Cs3GeSe3 [C2/m] by r²SCAN+rVV10 → nearest neighbours (Ge–Se) 2.38 Å, nearest neighbours (Cs–Se) 3.54 Å
PtPd3Rb2O6 [R-3m] by r²SCAN with spin–orbit coupling → valence spin splitting 0.00 meV, valence spin splitting coefficient α 0.00 eV Å, conduction spin splitting 0.00 meV, conduction spin splitting coefficient α 0.00 eV Å